Simulation summary

With RPBE, we obtain for a (001) slab of Mn₂Pd₅I (P-4m2, no. 115) (slab: large) a ΔE_H (RPBE) of 0.16 eV.
With r²SCAN, we obtain for a (101) slab of MnP-type molybdenum monoarsenide (slab: large) a r2SCAN-calculated fluorine adsorption energy ΔE_F of -1.23 eV.
With GGA-PBEsol, we obtain for the (110) surface of Heusler Pd2HfSn (Fm-3m) an E_surf of 1.46 J/m^2.
With r2SCAN+rVV10, we obtain for Pd₅Te₈ (P-3m1, no. 164) a V/N of 24.3 Å³ per atom.